Computed values

transition-state theory on HSE06-D3(BJ)//r2SCAN+rVV10 gives (cyclopentadienyl)tris(dimethylamido)hafnium adsorbed on a full inhibitor layer of CF3COOH (bound by CF3COOH + NH2* → C2O2F3* + NH3; 3.4 per nm²), less one molecule per cell, on a-Si3N4 surface bearing 4.3 NH2 groups and 4.3 NH groups per nm² (in-plane cell area 1.16 nm², pressure of the gas 10 Pa) (remark: not checked against measurements; one patch of a glass that a learned potential made; the slab has a lower form; with estimated vibrations) a log10(θ) at adsorption-desorption equilibrium for the intact molecule, 250 °C, reactions ignored of -7.0.
transition-state theory on r2SCAN+rVV10 predicts that MoCl5 adsorbed on a full inhibitor layer of pentanenitrile (bound by BuCN → C5H8N* + ½ H2; 2.6 per nm²), less one molecule per cell, on bare Mo(110) (1.54 nm² cell, gas at 10 Pa) (remark: not checked against measurements; with estimated vibrations) has a log10(θ) at adsorption-desorption equilibrium for the intact molecule, 400 °C, reactions ignored of 0.0.
transition-state theory on optB88-vdW//r2SCAN+rVV10 gives (1-ethyl-1,4-cyclohexadiene)(ethylbenzene)ruthenium adsorbed on a full inhibitor layer of pyridine (bound by pyridine → C5H4N* + ½ H2; 4.5 per nm²), less one molecule per cell, on bare TiN(100) slab (in-plane cell area 1.78 nm², pressure of the gas 10 Pa) (remark: not checked against measurements; its electronic state is in doubt; with estimated vibrations) a log10(θ) at adsorption-desorption equilibrium for the intact molecule, 250 °C, reactions ignored of -8.4.
transition-state theory on r2SCAN+rVV10 predicts that RuO4 adsorbed on a full inhibitor layer of 2,2,6,6-tetramethyl-3,5-heptanedione (enol) (bound by Hthd → C11H19O2* + ½ H2; 1.3 per nm²) on bare Cu(111) (1.48 nm² cell, gas at 10 Pa) (remark: not checked against measurements; the inhibitors move aside, over an unknown barrier; with estimated vibrations) has a log10(θ) at adsorption-desorption equilibrium for the intact molecule, 250 °C, reactions ignored of 0.0.
transition-state theory on rev-vdW-DF2//r2SCAN+rVV10 predicts that (2,4-dimethylpentadienyl)(ethylcyclopentadienyl)ruthenium adsorbed on a full inhibitor layer of (dimethylamino)trimethylsilane (bound by SiMe3(NMe2) + H* → SiC3H9* + C2H7N; 0.7 per nm²) on methylated a-SiO2 representing SiOCH, with surface densities of 2.8 nm⁻² for Si-CH3 and 1.4 nm⁻² for OH (in-plane cell area 1.45 nm², pressure of the gas 10 Pa) (remark: not checked against measurements; one patch of a glass that a learned potential made; the slab may have a lower form; with estimated vibrations) has a log10(θ) at adsorption-desorption equilibrium for the intact molecule, 250 °C, reactions ignored of -9.9.
transition-state theory on optB88-vdW//r2SCAN+rVV10 gives MoF6 adsorbed on W(110) with a (2×1) overlayer of 0.5 ML O in threefold hollow sites (in-plane cell area 1.13 nm², pressure of the gas 10 Pa) (remark: not checked against measurements; includes a rearrangement of the surface) a log10(θ) at adsorption-desorption equilibrium for the intact molecule, 250 °C, reactions ignored of -0.9.
transition-state theory on optB88-vdW//r2SCAN+rVV10 predicts that HfCl4 adsorbed on a full inhibitor layer of acetic acid (bound by AcOH + OH* → C2H3O2* + H2O; 4.1 per nm²), less one molecule per cell, on a-TiO2 (4.1 OH/nm²) (in-plane cell area 1.46 nm², pressure of the gas 10 Pa) (remark: not checked against measurements; one patch of a glass that a learned potential made; with estimated vibrations) has a log10(θ) at adsorption-desorption equilibrium for the intact molecule, 250 °C, reactions ignored of -1.8.
transition-state theory on optB88-vdW//r2SCAN+rVV10 gives RuO4 adsorbed on bare TiSi2(001) in the C54 phase (in-plane cell area 1.57 nm², pressure of the gas 10 Pa) (remark: not checked against measurements; includes a rearrangement of the surface; the adsorbed molecule has a nearly broken bond; the slab has a lower form) a log10(θ) at adsorption-desorption equilibrium for the intact molecule, 250 °C, reactions ignored of 0.0.
transition-state theory on optB88-vdW//r2SCAN+rVV10 predicts that bis(ethylbenzene)molybdenum adsorbed on a full inhibitor layer of aniline (bound by aniline + OH* → C6H6N* + H2O; 4.5 per nm²) on a-Al2O3 (7.2 OH/nm²) (in-plane cell area 1.11 nm², pressure of the gas 10 Pa) (remark: not checked against measurements; crowded by its periodic images; one patch of a glass that a learned potential made; the slab has a lower form; with estimated vibrations) has a log10(θ) at adsorption-desorption equilibrium for the intact molecule, 250 °C, reactions ignored of -5.9.
transition-state theory on ωB97M-V//r2SCAN+rVV10 gives butanal adsorbed on amorphous WO3 with 4.1 OH per nm² (a model of tungsten's native oxide) (1.46 nm² cell, gas at 10 Pa) (remark: not checked against measurements; one patch of a glass that a learned potential made) a log10(θ) at adsorption-desorption equilibrium for the intact molecule, 250 °C, reactions ignored of -3.9.
transition-state theory on r2SCAN+rVV10 predicts that bis(ethylcyclopentadienyl)ruthenium adsorbed on a full inhibitor layer of 1,2-ethanedithiol (bound by ethanedithiol → C2H5S2* + ½ H2; 3.2 per nm²) on bare Ru(0001) (1.57 nm² cell, gas at 10 Pa) (remark: not checked against measurements; with estimated vibrations) has a log10(θ) at adsorption-desorption equilibrium for the intact molecule, 250 °C, reactions ignored of -7.5.
transition-state theory on optB88-vdW//r2SCAN+rVV10 predicts that tetrakis(dimethylamido)hafnium adsorbed on a full inhibitor layer of benzenethiol (bound by PhSH + OH* → C6H5S* + H2O; 4.2 per nm²) on a-HfO2 (6.7 OH/nm²) (in-plane cell area 1.19 nm², pressure of the gas 10 Pa) (remark: not checked against measurements; one patch of a glass that a learned potential made; with estimated vibrations) has a log10(θ) at adsorption-desorption equilibrium for the intact molecule, 250 °C, reactions ignored of -6.4.
transition-state theory on optB88-vdW//r2SCAN+rVV10 predicts that H2 adsorbed on a-Ta2O5 (4.7 OH/nm²) after the reaction O-H* + Ru(tmm)(CO)3 → O-Ru(CO)3(tmm·H)* (in-plane cell area 1.27 nm², pressure of the gas 10 Pa) (remark: not checked against measurements; one patch of a glass that a learned potential made; the slab has a lower form) has a log10(θ) at adsorption-desorption equilibrium for the intact molecule, 250 °C, reactions ignored of -5.4.
transition-state theory on optB88-vdW//r2SCAN+rVV10 predicts that MoO2Cl2 adsorbed on a full inhibitor layer of acetic acid (bound by AcOH → C2H3O2* + ½ H2; 6.8 per nm²), less one molecule per cell, on clean (0001) facet of Co (in-plane cell area 1.47 nm², pressure of the gas 10 Pa) (remark: not checked against measurements; the inhibitors move aside, over an unknown barrier; with estimated vibrations) has a log10(θ) at adsorption-desorption equilibrium for the intact molecule, 400 °C, reactions ignored of -3.7.
transition-state theory on HSE06-D3(BJ)//r2SCAN+rVV10 predicts that MoCl5 adsorbed on a full inhibitor layer of bis(dimethylamino)dimethylsilane (bound by SiMe2(NMe2)2 + H* → SiC4H12N* + C2H7N; 1.4 per nm²) on Cu2O(100) with 5.6×10¹⁴ cm⁻² bridging OH (copper native oxide model) (in-plane cell area 1.43 nm², pressure of the gas 10 Pa) (remark: not checked against measurements; its electronic state is in doubt; with estimated vibrations) has a log10(θ) at adsorption-desorption equilibrium for the intact molecule, 400 °C, reactions ignored of 0.0.
transition-state theory on rev-vdW-DF2//r2SCAN+rVV10 predicts that (dimethylamino)trimethylsilane adsorbed on clean NiSi(010) facet (space group No. 62 in the Pnma setting, shortest lattice vector b) (in-plane cell area 1.13 nm², pressure of the gas 10 Pa) (remark: not checked against measurements; the slab has a lower form) has a log10(θ) at adsorption-desorption equilibrium for the intact molecule, 250 °C, reactions ignored of -3.4.